Calculated properties

monoclinic W$_{2}$As$_{3}$ in C2/m, +1.6% strain applied along the [100] axis by DFT-PBE => longest W–X distance (X = first-shell neighbor) 2.899 Å, average lateral strain -0.504 %
WGeSi in Cm, +1.6% uniaxial strain along [001] by DFT-PBEsol => longest W–X distance (X = first-shell neighbor) 2.746 Å, average lateral strain -0.291 %
orthorhombic Ti$_{2}$WGe$_{6}$ in C222, under biaxial strain of -1.5% in the (001) plane by DFT-r2SCAN => longest W–X distance (X = first-shell neighbor) 2.788 Å, strain perpendicular to the (001) plane 0.488 %
orthorhombic Ti$_{2}$W$_{5}$ in Fmmm by DFT-PBEsol => longest W–X distance (X = first-shell neighbor) 2.739 Å
monoclinic WCrB$_{8}$ in C2/m, under biaxial strain of -3% in the (100) plane by DFT-PBE => longest W–X distance (X = first-shell neighbor) 2.288 Å, strain perpendicular to the (100) plane 1.407 %
WP2 in C2/m, -2.4% uniaxial strain along [001] by DFT-r2SCAN => longest W–X distance (X = first-shell neighbor) 3.216 Å, average lateral strain 0.838 %
monoclinic WMo$_{5}$N$_{6}$ in C2/m, +1% strain applied along the [010] axis by DFT-PBEsol => longest W–X distance (X = first-shell neighbor) 2.153 Å, average lateral strain -0.250 %
orthorhombic NbW$_{2}$MoSe$_{8}$ in Pmm2, under biaxial strain of +1.5% in the (010) plane by r2SCAN+D3(BJ) => longest W–X distance (X = first-shell neighbor) 2.552 Å, strain perpendicular to the (010) plane -0.616 %
monoclinic TiW$_{3}$ in C2/m, -1% strain applied along the [010] axis by DFT-r2SCAN => longest W–X distance (X = first-shell neighbor) 3.201 Å, average lateral strain 0.345 %
monoclinic WMoO$_{6}$ in P2$_{1}$, -1.5% strain applied along the [010] axis by DFT-PBEsol => longest W–X distance (X = first-shell neighbor) 2.160 Å, average lateral strain -0.335 %
orthorhombic TiWO$_{4}$ in Cmmm, under biaxial strain of +2.4% in the (001) plane by DFT-PBE => longest W–X distance (X = first-shell neighbor) 2.034 Å, strain perpendicular to the (001) plane -1.809 %
W2Mo2S3Te5 in Pm, -0.75% uniaxial strain along [100] by r2SCAN+D3(BJ) => longest W–X distance (X = first-shell neighbor) 2.719 Å, average lateral strain 0.152 %
monoclinic W$_{3}$Ag in P2/m, at a pressure of 2.5 GPa by DFT-PBE => longest W–X distance (X = first-shell neighbor) 3.333 Å, volume change -1.051 %
orthorhombic W$_{2}$TiMoSe$_{8}$ in Pmm2, under biaxial strain of +2% in the (010) plane by r2SCAN+D3(BJ) => longest W–X distance (X = first-shell neighbor) 2.549 Å, strain perpendicular to the (010) plane -0.836 %
orthorhombic HfWO$_{5}$ in Pmn2$_{1}$ by DFT-PBEsol => longest W–X distance (X = first-shell neighbor) 2.122 Å
WMoSi4 in C2/m, +1% uniaxial strain along [100] by DFT-PBEsol => longest W–X distance (X = first-shell neighbor) 2.642 Å, average lateral strain -0.168 %